{"compound": "α-molybdenum disilicide", "space_group": "I4/mmm, No. 139", "system": "under 6 GPa pressure", "method": "DFT (PBEsol)", "electronic density of states near the Fermi level (within about 0.2 eV) [states/eV per atom]": 0.087}